gas-phase OA reaction Ru(cod)(CO)2 + SiH2Cl2 ⟶ RuH(SiHCl2)(cod)(CO)2, cod: 1,5-cyclooctadiene | ωB97M-V//ωB97X-D3(BJ) (remark: this method missed its lab check on activation energies) | H(TS) − H(separated reactants) at 298 K on the singlet (S = 0) surface: -15.3 kJ mol⁻¹
gas-phase reaction Sn(CH3)4 + HBr → Sn(CH3)3Br + CH4 | ωB97M-V//ωB97X-D3(BJ) (remark: this method missed its lab check on activation energies) | H(TS) − H(separated reactants) at 298 K on the singlet (S = 0) surface: 76.1 kJ mol⁻¹
the gas-phase oxidative addition WCp2 + GeH4 → WH(GeH3)Cp2 | ωB97M-V//ωB97X-D3(BJ) (remark: this method missed its lab check on activation energies; strong spin-orbit coupling is left out) | transition-state enthalpy relative to the separated reactants at 298 K for the triplet pathway: 51.7 kJ mol⁻¹
the gas-phase protolysis Pt(acac)2 + HN(CH3)2 → Pt(N(CH3)2)(acac) + Hacac, Hacac: acetylacetone (enol), acac: acetylacetonate | ωB97M-V//ωB97X-D3(BJ) (remark: this method missed its lab check on activation energies; the saddle lies below the separated products) | H(TS) − H(separated reactants) at 298 K on the singlet (S = 0) surface: 85.6 kJ mol⁻¹
the gas-phase ligand exchange GeCl4 + GeH4 → GeHCl3 + GeH3Cl | PW6B95-D3(BJ)//ωB97X-D3(BJ) (remark: not checked against measurements) | H(TS) − H(separated reactants) at 298 K on the singlet (S = 0) surface: 172.7 kJ mol⁻¹
gas-phase reaction BBr2F + HF → BBrF2 + HBr | PBE0-D3(BJ)//ωB97X-D3(BJ) (remark: the same calculation in ωB97M-V missed its lab check on activation energies) | H(TS) − H(separated reactants) at 298 K on the singlet (S = 0) surface: 37.0 kJ mol⁻¹
the gas-phase protolysis MoO2Br2 + CH3SH → MoO2(CH3S)Br + HBr | PW6B95-D3(BJ)//ωB97X-D3(BJ) (remark: the same calculation in ωB97M-V missed its lab check on activation energies) | H(TS) − H(separated reactants) at 298 K on the singlet (S = 0) surface: 55.3 kJ mol⁻¹
Si(CH3)2(OCH3)2 + Al(CH3)3 → Si(CH3)3(OCH3) + Al(CH3O)(CH3)2 (gas-phase ligand exchange) | PBE0-D3(BJ)//ωB97X-D3(BJ) (remark: not checked against measurements) | H(TS) − H(separated reactants) at 298 K on the singlet (S = 0) surface: 32.6 kJ mol⁻¹